Relaxed structures from a DFT study of Ir(Me-amd)(CO)2 adsorbed on Ir(111) precovered with 1.9 Me-amd per nm²

They can include metastable forms and reference structures, such as a clean host or a free molecule. Learned potentials proposed many of the starting structures, and made any amorphous part.

A slab (C12H27Ir150N6), relaxed in rev-vdW-DF2 with the first 100 atoms held:
195
Lattice="13.643 0 0 -6.8215 11.8152 0 0 0 30" pbc="T T F"
Ir 1.364 0.788 6
Ir 4.093 0.788 6
Ir 6.821 0.788 6
Ir 9.55 0.788 6
Ir 12.279 0.788 6
Ir 0 3.151 6
Ir 2.729 3.151 6
Ir 5.457 3.151 6
Ir 8.186 3.151 6
Ir 10.914 3.151 6
Ir -1.364 5.514 6
Ir 1.364 5.514 6
Ir 4.093 5.514 6
Ir 6.822 5.514 6
Ir 9.55 5.514 6
Ir -2.729 7.877 6
Ir 0 7.877 6
Ir 2.729 7.877 6
Ir 5.457 7.877 6
Ir 8.186 7.877 6
Ir -4.093 10.24 6
Ir -1.364 10.24 6
Ir 1.364 10.24 6
Ir 4.093 10.24 6
Ir 6.822 10.24 6
Ir 0 0 8.228
Ir 2.729 0 8.228
Ir 5.457 0 8.228
Ir 8.186 0 8.228
Ir 10.914 0 8.228
Ir -1.364 2.363 8.228
Ir 1.364 2.363 8.228
Ir 4.093 2.363 8.228
Ir 6.822 2.363 8.228
Ir 9.55 2.363 8.228
Ir -2.729 4.726 8.228
Ir 0 4.726 8.228
Ir 2.729 4.726 8.228
Ir 5.457 4.726 8.228
Ir 8.186 4.726 8.228
Ir -4.093 7.089 8.228
Ir -1.364 7.089 8.228
Ir 1.364 7.089 8.228
Ir 4.093 7.089 8.228
Ir 6.821 7.089 8.228
Ir -5.457 9.452 8.228
Ir -2.729 9.452 8.228
Ir 0 9.452 8.228
Ir 2.729 9.452 8.228
Ir 5.457 9.452 8.228
Ir 0 1.575 10.456
Ir 2.729 1.575 10.456
Ir 5.457 1.575 10.456
Ir 8.186 1.575 10.456
Ir 10.914 1.575 10.456
Ir -1.364 3.938 10.456
Ir 1.364 3.938 10.456
Ir 4.093 3.938 10.456
Ir 6.822 3.938 10.456
Ir 9.55 3.938 10.456
Ir -2.729 6.301 10.456
Ir 0 6.301 10.456
Ir 2.729 6.301 10.456
Ir 5.457 6.301 10.456
Ir 8.186 6.301 10.456
Ir -4.093 8.665 10.456
Ir -1.364 8.665 10.456
Ir 1.364 8.665 10.456
Ir 4.093 8.665 10.456
Ir 6.821 8.665 10.456
Ir -5.457 11.027 10.456
Ir -2.729 11.027 10.456
Ir 0 11.027 10.456
Ir 2.729 11.027 10.456
Ir 5.457 11.027 10.456
Ir 1.364 0.788 12.684
Ir 4.093 0.788 12.684
Ir 6.821 0.788 12.684
Ir 9.55 0.788 12.684
Ir 12.279 0.788 12.684
Ir 0 3.151 12.684
Ir 2.729 3.151 12.684
Ir 5.457 3.151 12.684
Ir 8.186 3.151 12.684
Ir 10.914 3.151 12.684
Ir -1.364 5.514 12.684
Ir 1.364 5.514 12.684
Ir 4.093 5.514 12.684
Ir 6.822 5.514 12.684
Ir 9.55 5.514 12.684
Ir -2.729 7.877 12.684
Ir 0 7.877 12.684
Ir 2.729 7.877 12.684
Ir 5.457 7.877 12.684
Ir 8.186 7.877 12.684
Ir -4.093 10.24 12.684
Ir -1.364 10.24 12.684
Ir 1.364 10.24 12.684
Ir 4.093 10.24 12.684
Ir 6.822 10.24 12.684
Ir 8.186 0.002 14.888
Ir 4.08 2.349 14.921
Ir -1.361 2.368 14.89
Ir 1.378 2.35 14.921
Ir 6.816 2.361 14.89
Ir 9.555 2.362 14.888
Ir -2.721 4.747 14.922
Ir -0.001 4.745 14.923
Ir 2.731 4.724 14.892
Ir 5.464 4.742 14.92
Ir 8.19 4.727 14.889
Ir -4.074 7.084 14.921
Ir -1.364 7.09 14.913
Ir 1.35 7.083 14.921
Ir 4.112 7.081 14.922
Ir 6.824 7.089 14.912
Ir 2.735 9.447 14.89
Ir 5.477 9.436 14.924
Ir 8.175 9.435 14.919
Ir -2.732 9.47 14.92
Ir 0.001 9.452 14.887
Ir -6.818 11.811 14.889
Ir -4.092 11.812 14.912
Ir -1.384 11.807 14.924
Ir 4.093 11.811 14.889
Ir -0.022 1.563 17.074
Ir 5.499 1.605 17.07
Ir 8.19 1.578 17.079
Ir 10.915 1.568 17.081
Ir -1.362 3.888 17.07
Ir 1.367 3.943 17.064
Ir 4.089 3.937 17.066
Ir 6.844 3.925 17.076
Ir 9.544 3.916 17.071
Ir 2.729 6.297 17.063
Ir 8.206 6.275 17.054
Ir -4.093 8.663 17.071
Ir -1.35 8.698 17.053
Ir 1.366 8.692 17.076
Ir 4.05 8.684 17.067
Ir -5.488 11.02 17.055
Ir 0.022 11.034 17.072
Ir 2.723 11.032 17.08
Ir 5.44 11.046 17.071
Ir 2.73 1.577 17.199
Ir -2.724 6.294 17.195
Ir -0.003 6.297 17.201
Ir 5.453 6.306 17.2
Ir 6.808 8.664 17.198
Ir -2.726 11.039 17.197
N 2.79 1.389 19.246
N -2.533 6.286 19.245
N -0.193 6.365 19.246
N 5.601 6.439 19.247
N 6.723 8.495 19.247
N -2.832 11.193 19.247
H 2.054 3.336 19.435
H 4.307 4.81 19.437
H 9.096 5.755 19.428
H 1.869 6.081 19.437
H -1.409 9.672 19.429
H 7.301 10.496 19.43
C 3.303 0.332 19.887
C -1.367 6.429 19.886
C 6.252 7.418 19.887
C 2.122 2.42 20.041
C 5.059 5.337 20.042
C 9.888 6.206 20.044
C 1.032 6.467 20.039
C 7.276 9.587 20.048
C -2.182 10.154 20.044
H 1.088 2.127 20.301
H 5.84 4.599 20.301
H -4.107 7.211 20.348
H 1.271 7.518 20.286
H -2.9 9.367 20.348
H -5.328 9.373 20.362
H 10.021 5.574 20.937
H 6.658 9.801 20.935
H -1.689 10.57 20.938
H 2.684 2.659 20.959
H 4.567 5.697 20.961
H 0.973 5.87 20.964
C 3.078 0.205 21.379
C -1.369 6.692 21.377
C 6.476 7.287 21.379
H -0.551 7.371 21.648
H 2.095 0.604 21.654
H 6.639 6.239 21.653
H -2.308 7.155 21.696
H 7.354 7.857 21.698
H -3.706 10.975 21.698
H 3.838 0.761 21.952
H -1.237 5.762 21.954
H 5.608 7.653 21.953

A slab (C12H27Ir150N6), relaxed in rev-vdW-DF2 with the first 100 atoms held:
195
Lattice="13.643 0 0 -6.8215 11.8152 0 0 0 30" pbc="T T F"
Ir 1.364 0.788 6
Ir 4.093 0.788 6
Ir 6.821 0.788 6
Ir 9.55 0.788 6
Ir 12.279 0.788 6
Ir 0 3.151 6
Ir 2.729 3.151 6
Ir 5.457 3.151 6
Ir 8.186 3.151 6
Ir 10.914 3.151 6
Ir -1.364 5.514 6
Ir 1.364 5.514 6
Ir 4.093 5.514 6
Ir 6.822 5.514 6
Ir 9.55 5.514 6
Ir -2.729 7.877 6
Ir 0 7.877 6
Ir 2.729 7.877 6
Ir 5.457 7.877 6
Ir 8.186 7.877 6
Ir -4.093 10.24 6
Ir -1.364 10.24 6
Ir 1.364 10.24 6
Ir 4.093 10.24 6
Ir 6.822 10.24 6
Ir 0 0 8.228
Ir 2.729 0 8.228
Ir 5.457 0 8.228
Ir 8.186 0 8.228
Ir 10.914 0 8.228
Ir -1.364 2.363 8.228
Ir 1.364 2.363 8.228
Ir 4.093 2.363 8.228
Ir 6.822 2.363 8.228
Ir 9.55 2.363 8.228
Ir -2.729 4.726 8.228
Ir 0 4.726 8.228
Ir 2.729 4.726 8.228
Ir 5.457 4.726 8.228
Ir 8.186 4.726 8.228
Ir -4.093 7.089 8.228
Ir -1.364 7.089 8.228
Ir 1.364 7.089 8.228
Ir 4.093 7.089 8.228
Ir 6.821 7.089 8.228
Ir -5.457 9.452 8.228
Ir -2.729 9.452 8.228
Ir 0 9.452 8.228
Ir 2.729 9.452 8.228
Ir 5.457 9.452 8.228
Ir 0 1.575 10.456
Ir 2.729 1.575 10.456
Ir 5.457 1.575 10.456
Ir 8.186 1.575 10.456
Ir 10.914 1.575 10.456
Ir -1.364 3.938 10.456
Ir 1.364 3.938 10.456
Ir 4.093 3.938 10.456
Ir 6.822 3.938 10.456
Ir 9.55 3.938 10.456
Ir -2.729 6.301 10.456
Ir 0 6.301 10.456
Ir 2.729 6.301 10.456
Ir 5.457 6.301 10.456
Ir 8.186 6.301 10.456
Ir -4.093 8.665 10.456
Ir -1.364 8.665 10.456
Ir 1.364 8.665 10.456
Ir 4.093 8.665 10.456
Ir 6.821 8.665 10.456
Ir -5.457 11.027 10.456
Ir -2.729 11.027 10.456
Ir 0 11.027 10.456
Ir 2.729 11.027 10.456
Ir 5.457 11.027 10.456
Ir 1.364 0.788 12.684
Ir 4.093 0.788 12.684
Ir 6.821 0.788 12.684
Ir 9.55 0.788 12.684
Ir 12.279 0.788 12.684
Ir 0 3.151 12.684
Ir 2.729 3.151 12.684
Ir 5.457 3.151 12.684
Ir 8.186 3.151 12.684
Ir 10.914 3.151 12.684
Ir -1.364 5.514 12.684
Ir 1.364 5.514 12.684
Ir 4.093 5.514 12.684
Ir 6.822 5.514 12.684
Ir 9.55 5.514 12.684
Ir -2.729 7.877 12.684
Ir 0 7.877 12.684
Ir 2.729 7.877 12.684
Ir 5.457 7.877 12.684
Ir 8.186 7.877 12.684
Ir -4.093 10.24 12.684
Ir -1.364 10.24 12.684
Ir 1.364 10.24 12.684
Ir 4.093 10.24 12.684
Ir 6.822 10.24 12.684
Ir 8.188 0.02 14.925
Ir 10.915 0.022 14.925
Ir 1.361 2.382 14.918
Ir 4.094 2.368 14.89
Ir 6.842 2.357 14.919
Ir 9.549 2.361 14.921
Ir 12.269 2.356 14.913
Ir -2.726 4.725 14.883
Ir 0.004 4.724 14.92
Ir 2.712 4.715 14.926
Ir 5.459 4.728 14.888
Ir 8.191 4.737 14.915
Ir -4.091 7.091 14.92
Ir -1.353 7.08 14.917
Ir 1.348 7.075 14.924
Ir 4.093 7.089 14.887
Ir 6.844 7.078 14.925
Ir -5.437 9.439 14.926
Ir -2.742 9.438 14.917
Ir 0.005 9.448 14.887
Ir 2.731 9.452 14.887
Ir 5.458 9.452 14.887
Ir -4.095 11.812 14.891
Ir -1.358 11.811 14.891
Ir 6.819 11.813 14.887
Ir 0.008 1.556 17.061
Ir 2.737 1.557 17.069
Ir 5.435 1.577 17.068
Ir -1.397 3.929 17.061
Ir 4.114 3.936 17.077
Ir 6.799 3.939 17.061
Ir 9.564 3.972 17.063
Ir -2.707 6.277 17.063
Ir 2.77 6.326 17.066
Ir 5.444 6.297 17.078
Ir -1.354 8.681 17.061
Ir 1.371 8.678 17.08
Ir 4.095 8.665 17.081
Ir 6.78 8.691 17.065
Ir -5.465 11.048 17.076
Ir -2.718 11.047 17.07
Ir -0.013 11.008 17.078
Ir 2.723 10.98 17.066
Ir 5.466 11.018 17.078
Ir 8.187 1.563 17.191
Ir 10.899 1.566 17.196
Ir 1.374 3.949 17.193
Ir 0.012 6.299 17.193
Ir 8.181 6.316 17.197
Ir -4.106 8.668 17.194
N 8.372 1.518 19.241
N 10.711 1.594 19.241
N 1.296 4.12 19.241
N 0.113 6.139 19.239
N 8.29 6.471 19.241
N -4.222 8.52 19.242
H -0.942 2.187 19.447
H -1.332 7.631 19.447
H 6.319 1.853 19.457
H 1.965 2.151 19.46
H 7.767 4.46 19.452
H -2.877 10.106 19.463
C 9.546 1.433 19.878
C 0.812 5.194 19.877
C 8.744 7.556 19.879
C 7.146 1.406 20.029
C 11.937 1.658 20.035
C 1.966 3.089 20.034
C 7.704 5.391 20.035
C -0.506 7.202 20.031
C -3.687 9.627 20.034
H 6.879 0.35 20.22
H 3.023 3.35 20.231
H 0.207 8.018 20.247
H -4.454 10.401 20.223
H 12.331 0.649 20.259
H 6.636 5.575 20.251
H 7.226 1.947 20.986
H 11.786 2.217 20.972
H 1.446 2.905 20.987
H 8.254 5.235 20.978
H -0.926 6.814 20.974
H -3.267 9.279 20.991
C 9.556 1.109 21.357
C 1.095 5.361 21.355
C 8.452 7.716 21.355
H 8.718 0.449 21.609
H 10.481 0.593 21.634
H 2.066 4.923 21.611
H 1.127 6.421 21.625
H 7.53 7.194 21.627
H 8.322 8.774 21.606
H 9.471 2.015 21.979
H 0.328 4.873 21.979
H 9.268 7.318 21.982

A slab (C12H27Ir150N6), relaxed in rev-vdW-DF2 with the first 100 atoms held:
195
Lattice="13.643 0 0 -6.8215 11.8152 0 0 0 30" pbc="T T F"
Ir 1.364 0.788 6
Ir 4.093 0.788 6
Ir 6.821 0.788 6
Ir 9.55 0.788 6
Ir 12.279 0.788 6
Ir 0 3.151 6
Ir 2.729 3.151 6
Ir 5.457 3.151 6
Ir 8.186 3.151 6
Ir 10.914 3.151 6
Ir -1.364 5.514 6
Ir 1.364 5.514 6
Ir 4.093 5.514 6
Ir 6.822 5.514 6
Ir 9.55 5.514 6
Ir -2.729 7.877 6
Ir 0 7.877 6
Ir 2.729 7.877 6
Ir 5.457 7.877 6
Ir 8.186 7.877 6
Ir -4.093 10.24 6
Ir -1.364 10.24 6
Ir 1.364 10.24 6
Ir 4.093 10.24 6
Ir 6.822 10.24 6
Ir 0 0 8.228
Ir 2.729 0 8.228
Ir 5.457 0 8.228
Ir 8.186 0 8.228
Ir 10.914 0 8.228
Ir -1.364 2.363 8.228
Ir 1.364 2.363 8.228
Ir 4.093 2.363 8.228
Ir 6.822 2.363 8.228
Ir 9.55 2.363 8.228
Ir -2.729 4.726 8.228
Ir 0 4.726 8.228
Ir 2.729 4.726 8.228
Ir 5.457 4.726 8.228
Ir 8.186 4.726 8.228
Ir -4.093 7.089 8.228
Ir -1.364 7.089 8.228
Ir 1.364 7.089 8.228
Ir 4.093 7.089 8.228
Ir 6.821 7.089 8.228
Ir -5.457 9.452 8.228
Ir -2.729 9.452 8.228
Ir 0 9.452 8.228
Ir 2.729 9.452 8.228
Ir 5.457 9.452 8.228
Ir 0 1.575 10.456
Ir 2.729 1.575 10.456
Ir 5.457 1.575 10.456
Ir 8.186 1.575 10.456
Ir 10.914 1.575 10.456
Ir -1.364 3.938 10.456
Ir 1.364 3.938 10.456
Ir 4.093 3.938 10.456
Ir 6.822 3.938 10.456
Ir 9.55 3.938 10.456
Ir -2.729 6.301 10.456
Ir 0 6.301 10.456
Ir 2.729 6.301 10.456
Ir 5.457 6.301 10.456
Ir 8.186 6.301 10.456
Ir -4.093 8.665 10.456
Ir -1.364 8.665 10.456
Ir 1.364 8.665 10.456
Ir 4.093 8.665 10.456
Ir 6.821 8.665 10.456
Ir -5.457 11.027 10.456
Ir -2.729 11.027 10.456
Ir 0 11.027 10.456
Ir 2.729 11.027 10.456
Ir 5.457 11.027 10.456
Ir 1.364 0.788 12.684
Ir 4.093 0.788 12.684
Ir 6.821 0.788 12.684
Ir 9.55 0.788 12.684
Ir 12.279 0.788 12.684
Ir 0 3.151 12.684
Ir 2.729 3.151 12.684
Ir 5.457 3.151 12.684
Ir 8.186 3.151 12.684
Ir 10.914 3.151 12.684
Ir -1.364 5.514 12.684
Ir 1.364 5.514 12.684
Ir 4.093 5.514 12.684
Ir 6.822 5.514 12.684
Ir 9.55 5.514 12.684
Ir -2.729 7.877 12.684
Ir 0 7.877 12.684
Ir 2.729 7.877 12.684
Ir 5.457 7.877 12.684
Ir 8.186 7.877 12.684
Ir -4.093 10.24 12.684
Ir -1.364 10.24 12.684
Ir 1.364 10.24 12.684
Ir 4.093 10.24 12.684
Ir 6.822 10.24 12.684
Ir 8.19 0.02 14.925
Ir 10.913 0.022 14.925
Ir 1.361 2.384 14.921
Ir 4.094 2.367 14.889
Ir 6.845 2.356 14.922
Ir 9.549 2.363 14.916
Ir 12.267 2.354 14.916
Ir -2.726 4.725 14.88
Ir 0.002 4.723 14.914
Ir 2.711 4.717 14.926
Ir 5.46 4.728 14.887
Ir 8.19 4.74 14.918
Ir -4.089 7.09 14.914
Ir -1.35 7.08 14.919
Ir 1.348 7.073 14.923
Ir 4.092 7.088 14.888
Ir 6.845 7.079 14.925
Ir -5.437 9.438 14.926
Ir -2.744 9.437 14.921
Ir 0.005 9.448 14.887
Ir 2.73 9.454 14.888
Ir 5.46 9.451 14.889
Ir -4.095 11.812 14.889
Ir -1.358 11.811 14.889
Ir 6.819 11.813 14.887
Ir 0.007 1.558 17.066
Ir 2.736 1.558 17.068
Ir 5.436 1.577 17.067
Ir -1.398 3.929 17.06
Ir 4.115 3.938 17.073
Ir 6.801 3.94 17.065
Ir 9.565 3.973 17.062
Ir -2.706 6.277 17.061
Ir 2.77 6.325 17.069
Ir 5.444 6.299 17.076
Ir -1.354 8.679 17.064
Ir 1.372 8.677 17.078
Ir 4.095 8.665 17.08
Ir 6.782 8.691 17.068
Ir -5.467 11.048 17.072
Ir -2.718 11.046 17.069
Ir -0.012 11.008 17.075
Ir 2.723 10.98 17.069
Ir 5.465 11.016 17.076
Ir 8.18 1.565 17.193
Ir 10.9 1.567 17.197
Ir 1.376 3.943 17.195
Ir 0.01 6.299 17.193
Ir 8.183 6.314 17.198
Ir -4.1 8.673 17.195
N 8.37 1.553 19.243
N 10.71 1.629 19.241
N 1.272 4.099 19.244
N 0.076 6.113 19.239
N 8.329 6.452 19.241
N -4.189 8.506 19.244
H 6.358 1.01 19.422
H 12.767 1.327 19.436
H 2.699 2.58 19.422
H 7.016 4.838 19.441
H -0.644 8.065 19.433
H -3.633 10.514 19.427
C 9.537 1.687 19.883
C 0.593 5.06 19.882
C 8.977 7.431 19.883
C 7.151 1.444 20.047
C 11.935 1.737 20.028
C 1.951 3.083 20.05
C 7.795 5.344 20.031
C -0.597 7.141 20.029
C -3.663 9.61 20.05
H -1.468 2.794 20.251
H 8.581 4.597 20.253
H -1.637 6.846 20.266
H 1.25 2.307 20.41
H 6.795 2.433 20.389
H -2.63 9.413 20.392
H 7.294 0.781 20.915
H 2.479 3.53 20.907
H -4.306 9.822 20.919
H 11.877 1.161 20.966
H 7.333 5.69 20.969
H -0.053 7.37 20.959
C 9.539 1.934 21.377
C 0.383 4.947 21.377
C 9.193 7.301 21.376
H 10.341 2.631 21.648
H 9.388 6.256 21.644
H 8.592 2.368 21.709
H 0.457 3.908 21.712
H -0.612 5.319 21.654
H -3.595 7.897 21.706
H 9.701 1 21.941
H 1.128 5.538 21.936
H 8.308 7.634 21.944

A slab (C12H27Ir150N6), relaxed in rev-vdW-DF2 with the first 100 atoms held:
195
Lattice="13.643 0 0 -6.8215 11.8152 0 0 0 30" pbc="T T F"
Ir 1.364 0.788 6
Ir 4.093 0.788 6
Ir 6.821 0.788 6
Ir 9.55 0.788 6
Ir 12.279 0.788 6
Ir 0 3.151 6
Ir 2.729 3.151 6
Ir 5.457 3.151 6
Ir 8.186 3.151 6
Ir 10.914 3.151 6
Ir -1.364 5.514 6
Ir 1.364 5.514 6
Ir 4.093 5.514 6
Ir 6.822 5.514 6
Ir 9.55 5.514 6
Ir -2.729 7.877 6
Ir 0 7.877 6
Ir 2.729 7.877 6
Ir 5.457 7.877 6
Ir 8.186 7.877 6
Ir -4.093 10.24 6
Ir -1.364 10.24 6
Ir 1.364 10.24 6
Ir 4.093 10.24 6
Ir 6.822 10.24 6
Ir 0 0 8.228
Ir 2.729 0 8.228
Ir 5.457 0 8.228
Ir 8.186 0 8.228
Ir 10.914 0 8.228
Ir -1.364 2.363 8.228
Ir 1.364 2.363 8.228
Ir 4.093 2.363 8.228
Ir 6.822 2.363 8.228
Ir 9.55 2.363 8.228
Ir -2.729 4.726 8.228
Ir 0 4.726 8.228
Ir 2.729 4.726 8.228
Ir 5.457 4.726 8.228
Ir 8.186 4.726 8.228
Ir -4.093 7.089 8.228
Ir -1.364 7.089 8.228
Ir 1.364 7.089 8.228
Ir 4.093 7.089 8.228
Ir 6.821 7.089 8.228
Ir -5.457 9.452 8.228
Ir -2.729 9.452 8.228
Ir 0 9.452 8.228
Ir 2.729 9.452 8.228
Ir 5.457 9.452 8.228
Ir 0 1.575 10.456
Ir 2.729 1.575 10.456
Ir 5.457 1.575 10.456
Ir 8.186 1.575 10.456
Ir 10.914 1.575 10.456
Ir -1.364 3.938 10.456
Ir 1.364 3.938 10.456
Ir 4.093 3.938 10.456
Ir 6.822 3.938 10.456
Ir 9.55 3.938 10.456
Ir -2.729 6.301 10.456
Ir 0 6.301 10.456
Ir 2.729 6.301 10.456
Ir 5.457 6.301 10.456
Ir 8.186 6.301 10.456
Ir -4.093 8.665 10.456
Ir -1.364 8.665 10.456
Ir 1.364 8.665 10.456
Ir 4.093 8.665 10.456
Ir 6.821 8.665 10.456
Ir -5.457 11.027 10.456
Ir -2.729 11.027 10.456
Ir 0 11.027 10.456
Ir 2.729 11.027 10.456
Ir 5.457 11.027 10.456
Ir 1.364 0.788 12.684
Ir 4.093 0.788 12.684
Ir 6.821 0.788 12.684
Ir 9.55 0.788 12.684
Ir 12.279 0.788 12.684
Ir 0 3.151 12.684
Ir 2.729 3.151 12.684
Ir 5.457 3.151 12.684
Ir 8.186 3.151 12.684
Ir 10.914 3.151 12.684
Ir -1.364 5.514 12.684
Ir 1.364 5.514 12.684
Ir 4.093 5.514 12.684
Ir 6.822 5.514 12.684
Ir 9.55 5.514 12.684
Ir -2.729 7.877 12.684
Ir 0 7.877 12.684
Ir 2.729 7.877 12.684
Ir 5.457 7.877 12.684
Ir 8.186 7.877 12.684
Ir -4.093 10.24 12.684
Ir -1.364 10.24 12.684
Ir 1.364 10.24 12.684
Ir 4.093 10.24 12.684
Ir 6.822 10.24 12.684
Ir 8.188 0.02 14.926
Ir 10.915 0.022 14.925
Ir 1.361 2.381 14.918
Ir 4.095 2.368 14.89
Ir 6.842 2.356 14.919
Ir 9.549 2.361 14.922
Ir 12.269 2.356 14.913
Ir -2.726 4.724 14.881
Ir 0.004 4.723 14.92
Ir 2.712 4.715 14.926
Ir 5.459 4.728 14.888
Ir 8.191 4.738 14.918
Ir -4.09 7.089 14.912
Ir -1.352 7.081 14.916
Ir 1.348 7.076 14.923
Ir 4.094 7.089 14.887
Ir 6.846 7.079 14.926
Ir -5.437 9.437 14.927
Ir -2.744 9.436 14.924
Ir 0.004 9.448 14.888
Ir 2.73 9.452 14.887
Ir 5.46 9.45 14.89
Ir -4.095 11.812 14.891
Ir -1.358 11.811 14.89
Ir 6.819 11.813 14.886
Ir 0.008 1.557 17.061
Ir 2.737 1.558 17.068
Ir 5.435 1.577 17.069
Ir -1.396 3.929 17.061
Ir 4.114 3.936 17.076
Ir 6.799 3.941 17.063
Ir 9.568 3.971 17.064
Ir -2.705 6.278 17.057
Ir 2.771 6.326 17.066
Ir 5.445 6.299 17.077
Ir -1.356 8.681 17.064
Ir 1.37 8.677 17.081
Ir 4.094 8.664 17.081
Ir 6.782 8.69 17.069
Ir -5.468 11.048 17.072
Ir -2.717 11.046 17.071
Ir -0.013 11.009 17.079
Ir 2.723 10.979 17.066
Ir 5.467 11.017 17.078
Ir 8.187 1.563 17.192
Ir 10.9 1.565 17.196
Ir 1.376 3.948 17.192
Ir 0.014 6.298 17.193
Ir 8.184 6.311 17.198
Ir -4.101 8.672 17.197
N 8.374 1.52 19.24
N 10.713 1.588 19.241
N 1.299 4.115 19.241
N 0.121 6.137 19.239
N 8.367 6.417 19.24
N -4.195 8.495 19.244
H -0.935 2.166 19.446
H -1.311 7.639 19.444
H 6.323 1.865 19.456
H 1.966 2.145 19.458
H 7.071 4.793 19.463
H -3.777 10.531 19.46
C 9.548 1.43 19.878
C 0.818 5.19 19.877
C 9.02 7.396 19.878
C 7.148 1.417 20.03
C 11.941 1.642 20.035
C 1.968 3.083 20.032
C 7.886 5.279 20.02
C -0.49 7.203 20.032
C -3.701 9.61 20.054
H 6.876 0.363 20.226
H 3.024 3.343 20.23
H 8.684 4.522 20.16
H 0.23 8.015 20.247
H 12.327 0.631 20.259
H -2.637 9.483 20.326
H 7.231 1.962 20.984
H 11.794 2.202 20.973
H 1.447 2.898 20.986
H 7.487 5.589 20.998
H -0.912 6.819 20.975
H -4.302 9.747 20.967
C 9.557 1.104 21.356
C 1.104 5.357 21.354
C 9.31 7.235 21.355
H 8.714 0.453 21.611
H 10.478 0.579 21.632
H 2.074 4.918 21.61
H 9.547 6.188 21.581
H 1.137 6.417 21.626
H -3.477 7.845 21.656
H 9.483 2.011 21.979
H 0.337 4.869 21.978
H 8.448 7.526 21.978
